C (Fd-3m), Be on C's site next to interstitial C, charge -1, spin 1/2, about C1 symmetry, nucleus: C with 4 C at 1.49 to 1.56 Å, 2.17 Å from the atom with the most spin
functional: DD-PBE0 on HSE06 geometries
remark: this charge is never the stable one
isotropic ¹³C hyperfine coupling a: 40.9 MHz
axial ¹³C hyperfine coupling b (A∥ = a + 2b): 4.10 MHz
net spin on the atom (in its Voronoi cell): 0.034 electrons